| crystal | system | method | remark | result |
|---|---|---|---|---|
| gaseous WF5(OiPr) | name: pentafluoro(isopropoxo)tungsten | ωB97X-D3(BJ) | - | stockholder (Hirshfeld) charge on W 0.93 e; algebraically smallest Hirshfeld charge of an individual fluorine atom -0.20 e; most positive F net atomic charge by Hirshfeld partitioning -0.19 e; Hirshfeld charge q(OiPr) 0.06 e |
| gaseous W(C6H6)2⁺ | doublet, cation of: bis(benzene)tungsten | ωB97X-D3(BJ) | - | stockholder (Hirshfeld) charge on W 0.27 e; Hirshfeld charge on each benzene ligand 0.37 e; Hirshfeld spin population ρ_spin(W) 0.81; Hirshfeld spin population on each benzene ligand 0.09 |
| gaseous WF5(SMe)⁻ | doublet, anion of: pentafluoro(methanethiolato)tungsten | ωB97X-D3(BJ) | - | stockholder (Hirshfeld) charge on W 0.62 e; algebraically smallest Hirshfeld charge of an individual fluorine atom -0.31 e; most positive F net atomic charge by Hirshfeld partitioning -0.26 e; Hirshfeld charge on the methanethiolato ligand -0.27 e; Hirshfeld spin population ρ_spin(W) 0.77; minimum Hirshfeld spin population on any F atom 0.03 |
| gaseous WS | name: tungsten monosulfide | ωB97X-D3(BJ) | a ground state's spin is unsure | stockholder (Hirshfeld) charge on W 0.15 e; stockholder (Hirshfeld) charge on S -0.15 e; Hirshfeld spin population ρ_spin(W) 2.14; Hirshfeld spin population ρ_spin(S) -0.14 |
| gaseous WF3Cl | name: chlorotrifluorotungsten | ωB97X-D3(BJ) | a ground state's spin is unsure | stockholder (Hirshfeld) charge on W 0.62 e; algebraically smallest Hirshfeld charge of an individual fluorine atom -0.18 e; most positive F net atomic charge by Hirshfeld partitioning -0.17 e; stockholder (Hirshfeld) charge on Cl -0.09 e |
| gaseous W(CO)2(N2) | name: dicarbonyl(dinitrogen)tungsten | ωB97X-D3(BJ) | - | stockholder (Hirshfeld) charge on W 0.41 e; Hirshfeld charge on each CO ligand -0.18 e; Hirshfeld charge on the dinitrogen ligand -0.05 e |
| gaseous WH2 | name: tungsten dihydride | ωB97X-D3(BJ) | - | stockholder (Hirshfeld) charge on W 0.26 e; charge on each hydrogen atom by Hirshfeld partitioning -0.13 e; Hirshfeld spin population ρ_spin(W) 3.94; Hirshfeld spin population on each H atom 0.03 |
| gaseous WCp2H⁻ | singlet, anion of: bis(cyclopentadienyl)hydridotungsten | ωB97X-D3(BJ) | - | stockholder (Hirshfeld) charge on W 0.07 e; sum of Hirshfeld atomic charges over each C5H5 ligand -0.47 e; Hirshfeld charge on the terminal H atom bonded to the central W -0.13 e |
| gaseous WO(NH2)⁺ | triplet, cation of: amidooxotungsten | ωB97X-D3(BJ) | a ground state's spin is unsure | stockholder (Hirshfeld) charge on W 1.07 e; stockholder (Hirshfeld) charge on O -0.19 e; q_Hirshfeld(NH2 ligand) 0.12 e; Hirshfeld spin population ρ_spin(W) 1.95; Hirshfeld spin population ρ_spin(O) -0.02; Hirshfeld spin population on the NH2 ligand 0.07 |
| gaseous WHCl3⁻ | quartet, anion of: trichlorohydridotungsten | ωB97X-D3(BJ) | - | stockholder (Hirshfeld) charge on W 0.17 e; stockholder (Hirshfeld) charge on H -0.14 e; charge on each chlorine atom by Hirshfeld partitioning -0.35 e; Hirshfeld spin population ρ_spin(W) 2.53; Hirshfeld spin population ρ_spin(H) 0.04; Hirshfeld spin population on each Cl atom 0.15 |
| gaseous WFCl5 | name: pentachlorofluorotungsten | ωB97X-D3(BJ) | - | stockholder (Hirshfeld) charge on W 0.63 e; stockholder (Hirshfeld) charge on F -0.17 e; algebraically smallest Hirshfeld charge of an individual chlorine atom -0.10 e; most positive Cl net atomic charge by Hirshfeld partitioning -0.09 e |
| gaseous WCl5(OiPr) | name: pentachloro(isopropoxo)tungsten | ωB97X-D3(BJ) | - | stockholder (Hirshfeld) charge on W 0.62 e; algebraically smallest Hirshfeld charge of an individual chlorine atom -0.15 e; most positive Cl net atomic charge by Hirshfeld partitioning -0.12 e; Hirshfeld charge q(OiPr) 0.08 e |
| gaseous WH2Cl4⁻ | doublet, anion of: tetrachlorodihydridotungsten | ωB97X-D3(BJ) | - | stockholder (Hirshfeld) charge on W 0.30 e; charge on each hydrogen atom by Hirshfeld partitioning -0.08 e; charge on each chlorine atom by Hirshfeld partitioning -0.29 e; Hirshfeld spin population ρ_spin(W) 0.81; Hirshfeld spin population on each H atom 0.01; minimum Hirshfeld spin population on any Cl atom 0.00 |
| gaseous WCl4Br⁻ | triplet, anion of: bromotetrachlorotungsten | ωB97X-D3(BJ) | - | stockholder (Hirshfeld) charge on W 0.33 e; algebraically smallest Hirshfeld charge of an individual chlorine atom -0.35 e; most positive Cl net atomic charge by Hirshfeld partitioning -0.20 e; stockholder (Hirshfeld) charge on Br -0.36 e; Hirshfeld spin population ρ_spin(W) 1.57; minimum Hirshfeld spin population on any Cl atom 0.06 |
| gaseous WCpH2⁺ | triplet, cation of: (cyclopentadienyl)dihydridotungsten | ωB97X-D3(BJ) | - | stockholder (Hirshfeld) charge on W 0.65 e; total Hirshfeld charge of the cyclopentadienyl group 0.48 e; Hirshfeld charge of the least positive terminal H on the central W -0.10 e; highest Hirshfeld (stockholder) charge on a single-atom hydrogen ligand of the tungsten center -0.04 e; Hirshfeld spin population ρ_spin(W) 1.82; Hirshfeld ρ_spin(Cp) 0.16 |
| gaseous WO2Cl⁻ | singlet, anion of: chlorodioxotungsten | ωB97X-D3(BJ) | - | stockholder (Hirshfeld) charge on W 0.21 e; charge on each oxygen atom by Hirshfeld partitioning -0.46 e; stockholder (Hirshfeld) charge on Cl -0.29 e |
| gaseous W(CO)5(OH2)⁻ | doublet, in loosely held pieces, anion of: aquapentacarbonyltungsten | ωB97X-D3(BJ) | - | stockholder (Hirshfeld) charge on W -0.05 e; Hirshfeld spin population ρ_spin(W) 0.31 |
| gaseous WO2Me2⁻ | doublet, anion of: dimethyldioxotungsten | ωB97X-D3(BJ) | - | stockholder (Hirshfeld) charge on W 0.50 e; charge on each oxygen atom by Hirshfeld partitioning -0.49 e; charge per CH3 ligand (Hirshfeld) -0.26 e; Hirshfeld spin population ρ_spin(W) 0.83; Hirshfeld spin population on each O atom 0.01; Hirshfeld spin population of each methyl group bound to the central atom 0.07 |
| gaseous WF5Cl⁻ | doublet, anion of: chloropentafluorotungsten | ωB97X-D3(BJ) | - | stockholder (Hirshfeld) charge on W 0.64 e; algebraically smallest Hirshfeld charge of an individual fluorine atom -0.28 e; most positive F net atomic charge by Hirshfeld partitioning -0.24 e; stockholder (Hirshfeld) charge on Cl -0.32 e; Hirshfeld spin population ρ_spin(W) 0.77; minimum Hirshfeld spin population on any F atom 0.01 |
| gaseous WFCl5⁻ | doublet, anion of: pentachlorofluorotungsten | ωB97X-D3(BJ) | - | stockholder (Hirshfeld) charge on W 0.48 e; stockholder (Hirshfeld) charge on F -0.19 e; algebraically smallest Hirshfeld charge of an individual chlorine atom -0.27 e; most positive Cl net atomic charge by Hirshfeld partitioning -0.20 e; Hirshfeld spin population ρ_spin(W) 0.76; Hirshfeld spin population ρ_spin(F) 0.00 |
| gaseous W(NtBu)(NMe2)2⁻ | doublet, anion of: (tert-butylimido)bis(dimethylamido)tungsten | ωB97X-D3(BJ) | - | stockholder (Hirshfeld) charge on W 0.19 e; Hirshfeld charge of the tert-butylimido group -0.51 e; Hirshfeld partial charge on each N(CH3)2 ligand -0.34 e; Hirshfeld spin population ρ_spin(W) 0.91; Hirshfeld fragment spin of the tert-butylimide ligand -0.02; Hirshfeld spin population per dimethylamido ligand 0.06 |
| gaseous W(OMe)2⁻ | quartet, anion of: dimethoxotungsten | ωB97X-D3(BJ) | the ion is at best metastable | stockholder (Hirshfeld) charge on W -0.19 e; Hirshfeld fragment charge of each methoxido ligand -0.41 e; Hirshfeld spin population ρ_spin(W) 2.84; Hirshfeld spin population of each OMe group 0.08 |
| gaseous W(C2Me2)(CO)4⁻ | doublet, anion of: (2-butyne)tetracarbonyltungsten | ωB97X-D3(BJ) | - | stockholder (Hirshfeld) charge on W 0.10 e; Hirshfeld charge on the 2-butyne ligand -0.38 e; min. signed Hirshfeld charge on one CO ligand -0.22 e; maximum Hirshfeld ligand charge q_max(CO) -0.14 e; Hirshfeld spin population ρ_spin(W) 0.25; Hirshfeld spin population on the 2-butyne ligand 0.15 |
| gaseous WH2F4⁺ | doublet, rearranged, cation of: tetrafluorodihydridotungsten | ωB97X-D3(BJ) | - | stockholder (Hirshfeld) charge on W 1.14 e; algebraically smallest Hirshfeld charge of an individual hydrogen atom 0.09 e; most positive H net atomic charge by Hirshfeld partitioning 0.10 e; algebraically smallest Hirshfeld charge of an individual fluorine atom -0.09 e; most positive F net atomic charge by Hirshfeld partitioning -0.08 e; Hirshfeld spin population ρ_spin(W) 0.77 |